Simulation summary

When TiPtSi [Pnma] (on the lattice of TiCoSi) is calculated with DFT (PBE), the density of states within about 0.4 eV of the Fermi level is 0.359 states/eV per atom.
We ran GFN1-xTB (tight binding) on As₂AlB₃N₆ [P3m1] (at p = 4 GPa) and found that its density of states within about 0.4 eV of the Fermi level is 0.228 states/eV per atom.
When AuBi [P4/mmm] is calculated with DFT (PBEsol), the density of states within about 0.4 eV of the Fermi level is 0.420 states/eV per atom, the Drude plasma energy (mean over directions) is 8.480 eV, the Drude plasma energy (in the basal plane) is 8.494 eV, the Drude plasma energy (along c) is 8.453 eV, the resistivity times mean free path, ρλ (mean over directions) is 8.799 10⁻¹⁶ Ω m² and the resistivity times mean free path, ρλ (in the basal plane) is 8.717 10⁻¹⁶ Ω m².
When Zr₂TiSnS₈ [P2/m] (uniaxially strained by +1.5% along [100]) is calculated with rSCAN, the density of states within about 0.4 eV of the Fermi level is 0.086 states/eV per atom.
When Co₅O₈ [F4̄3m] is calculated with optB88-vdW (remark: doubtful), the density of states within about 0.4 eV of the Fermi level is 0.673 states/eV per atom and the spin polarisation near the Fermi level is -49.39 %.
When Ta₄Co₇Cu [C2/m] is calculated with DFT (PBE), the density of states within about 0.4 eV of the Fermi level is 1.347 states/eV per atom.
When Nb₃MoO₈ [C222] is calculated with DFT (PBEsol), the density of states within about 0.4 eV of the Fermi level is 0.170 states/eV per atom.
When delta-MoN [P63mc] (+0.8% biaxial strain in the (0001) plane) is calculated with optB86b-vdW, the density of states within about 0.4 eV of the Fermi level is 0.383 states/eV per atom.
When Ge3Bi2Te6 [R3m] (+1.6% biaxial strain in the (0001) plane) is calculated with rev-vdW-DF2, the density of states within about 0.4 eV of the Fermi level is 0.192 states/eV per atom, the energy relative to the unstrained cell is 3.082 meV/atom and the mean in-plane stress, positive in tension is 1.040 GPa.
When VTi₂NbSi₈ [Amm2] is calculated with DFT-LDA, the density of states within about 0.4 eV of the Fermi level is 0.444 states/eV per atom.
We ran DFT (PBEsol) on Pt₂Hg₂O₇ [Fd3̄m] (with the lattice vectors of Ru₂Hg₂O₇) (remark: doubtful: the average over energy may be far from the value at the Fermi level itself, and can even change the other way) and found that its density of states within about 0.4 eV of the Fermi level is 0.492 states/eV per atom.
We ran GFN1-xTB (tight binding) on WNb₃S₈ [P6̄m2] (+1% (0001) biaxial strain) and found that its density of states within about 0.4 eV of the Fermi level is 0.727 states/eV per atom, its energy relative to the unstrained cell is 1.914 meV/atom and its mean in-plane stress, positive in tension is 1.560 GPa.